formula & system & theory & metastable acceptor level (0/-) above Ev [eV] & metastable double acceptor level (-/2-) above Ev [eV] \\
\hline
m-HfO2 & Mg-on-Hf substitution (Mg_Hf) & PBE0 & 1.99 & 1.42 \\